Computed values

m-HfO2 (P21/c) (clamped to the polar phase's (101) plane at -2% biaxial strain, in its own lowest orientation) was studied in r²SCAN+rVV10 (remark: the monoclinic phase is strongly distorted), where its mean Bader charge of Hf equals 2.73 e and its mean Bader charge of O equals -1.36 e.
Within r²SCAN+rVV10, O-deficient orthorhombic Pca2_1 Hf0.75Zr0.25O2 with uncompensated vacancies on 1.56% of the O sites (stress-free, one quasi-random Hf24Zr8O63 cell) is found to have a mean Bader charge of Hf of 2.73 e, a mean Bader charge of Zr of 2.55 e and a mean Bader charge of O of -1.36 e.
Within r²SCAN+rVV10, antipolar orthorhombic (Pbca) Hf0.5Zr0.5O2 (clamped to the polar phase's (001) plane at +1% biaxial strain, in its own lowest orientation, one quasi-random Hf16Zr16O64 cell) is found to have a mean Bader charge of Hf of 2.73 e, a mean Bader charge of Zr of 2.69 e and a mean Bader charge of O of -1.36 e.